rhombohedral O₆RuSr₃ (space group R3̄, rhombohedral) by r2SCAN -> states at the Fermi level 0.57 per eV per atom
monoclinic CaLa₂Se₄Y (space group P2/m, monoclinic) by r2SCAN+rVV10 -> states at the Fermi level 0.46 per eV per atom
monoclinic AgSn₅Te₆ (space group C2/m, monoclinic) by r2SCAN+rVV10 -> states at the Fermi level 0.42 per eV per atom
hexagonal LaP₄Rh₆ (space group P6̄m2, hexagonal) by r2SCAN -> states at the Fermi level 0.45 per eV per atom
tetragonal Ga₃Ni₄V (space group P4/mmm, tetragonal) by r2SCAN -> states at the Fermi level 0.53 per eV per atom
tetragonal Ag₅Cl₈Mn (space group I4̄, tetragonal) by r2SCAN+U+rVV10 -> states at the Fermi level 0.53 per eV per atom
orthorhombic Ir₄NiRu (space group Pmmm, orthorhombic) by r2SCAN -> states at the Fermi level 0.98 per eV per atom
monoclinic AuCu₂Y₂ (space group C2/m, monoclinic) by r2SCAN -> states at the Fermi level 0.62 per eV per atom
hexagonal AuInYb (space group P6̄2m, hexagonal) by r2SCAN -> states at the Fermi level 0.95 per eV per atom
YRh5InAs2 (space group P4/mmm) by r2SCAN -> states at the Fermi level 0.54 per eV per atom
monoclinic C₃Cl₅Gd₆ (space group C2/m, monoclinic) by r2SCAN -> states at the Fermi level 0.11 per eV per atom
monoclinic In₂La₄S (space group C2/m, monoclinic) by r2SCAN -> states at the Fermi level 0.80 per eV per atom
hexagonal Al₂La₆Pd (space group P6̄2m, hexagonal) by r2SCAN -> states at the Fermi level 1.11 per eV per atom
VRuP (space group Pnma) by r2SCAN -> states at the Fermi level 0.27 per eV per atom
monoclinic La₆SeSi₂Te₃ (space group C2/m, monoclinic) by r2SCAN+rVV10 -> states at the Fermi level 0.39 per eV per atom
tetragonal BCGdNi (space group P4/nmm, tetragonal) by r2SCAN -> states at the Fermi level 0.19 per eV per atom
orthorhombic AgO₅RhSr₂ (space group Cmcm, orthorhombic) by r2SCAN -> states at the Fermi level 0.32 per eV per atom
cubic FeLaSc₃ (space group Pm3̄m, cubic) by r2SCAN -> states at the Fermi level 0.97 per eV per atom
rhombohedral Ca₂Cu₃Rh (space group R3̄m, rhombohedral) by r2SCAN -> states at the Fermi level 0.32 per eV per atom
monoclinic Au₂PtZn₃ (space group C2/c, monoclinic) by r2SCAN -> states at the Fermi level 0.29 per eV per atom
trigonal AsO₆PtSr (space group P312, trigonal) by r2SCAN -> states at the Fermi level 0.35 per eV per atom
monoclinic Mo₂OsTi₈ (space group C2/m, monoclinic) by r2SCAN -> states at the Fermi level 0.98 per eV per atom
monoclinic GeLaZn₁₁ (space group C2/m, monoclinic) by r2SCAN -> states at the Fermi level 0.28 per eV per atom
rhombohedral Al₂Fe₁₅Nd₂ (space group R3̄m, rhombohedral) by r2SCAN -> states at the Fermi level 0.79 per eV per atom